Computed values

At the PBEsol on rescaled r2SCAN geometries level, the O-P pair (interstitial O and P on Ru's site) in Ru (P63/mmc) (96-site supercell) (remark: not checked against measurements; only an order of magnitude, with no vibrational entropy) shows a log10 of the equilibrium pairing constant (the pairs' concentration over the product of the lone atoms', all per host atom, in dilute solution at 100 °C) of 19.6 and a log10 of the equilibrium pairing constant (the pairs' concentration over the product of the lone atoms', all per host atom, in dilute solution at 400 °C) of 11.3.
According to PBEsol on rescaled r2SCAN geometries, interstitial H paired with Mo substituting for Al in Al (aluminium) (Fm-3m) (supercell with 108 lattice sites) (remark: not checked against measurements; only an order of magnitude, with no vibrational entropy) has a log10 of the equilibrium pairing constant (the pairs' concentration over the product of the lone atoms', all per host atom, in dilute solution at 100 °C) of 4.1.
At the RPBE on rescaled r2SCAN geometries level, interstitial O paired with Cu substituting for Mo in Mo (molybdenum) (Im-3m) (supercell with 108 lattice sites) (remark: not checked against measurements; the interaction reaches far, so further shells and periodic images may matter; only an order of magnitude, with no vibrational entropy) shows a log10 of the equilibrium pairing constant (the pairs' concentration over the product of the lone atoms', all per host atom, in dilute solution at 100 °C) of 12.1 and a log10 of the equilibrium pairing constant (the pairs' concentration over the product of the lone atoms', all per host atom, in dilute solution at 400 °C) of 6.8.
At the PBEsol on rescaled r2SCAN geometries level, a pair of substitutional Mn and F atoms on the Cu sublattice of Cu (copper) (Fm-3m) (supercell with 108 lattice sites) (remark: not checked against measurements; only an order of magnitude, with no vibrational entropy) shows a log10 of the equilibrium pairing constant (the pairs' concentration over the product of the lone atoms', all per host atom, in dilute solution at 100 °C) of 2.9 and a log10 of the equilibrium pairing constant (the pairs' concentration over the product of the lone atoms', all per host atom, in dilute solution at 400 °C) of 1.5.